r2SCAN run on monoclinic Pb4O(BO3)(PO4) (P21/c) finished: hole mass (at 7° from a) = 2.9 m_e, hole mass (along b) = 6.5 m_e, hole mass (at 7° from the normal to the ab plane) = 7.0 m_e
r²SCAN+U+rVV10 run on NaScCrCl6 (C2/c) finished: energy above hull = 4 meV/atom, density = 2.58 g/cm³
r2SCAN run on orthorhombic CaAgAu (Pnma) finished: interband ε2 (0.5 eV) = 46, interband ε2 (0.75 eV) = 42, interband ε2 (1 eV) = 29, interband ε2 (1.25 eV) = 22, interband ε2 (1.5 eV) = 18, interband ε2 (2 eV) = 17
r2SCAN run on orthorhombic MgPtIn2 (Cmcm) finished: states at the Fermi level per eV per atom of its element (Pt 5d) = 0.16, states at the Fermi level per eV per atom of its element (In 5s) = 0.068, states at the Fermi level per eV per atom of its element (In 5p) = 0.42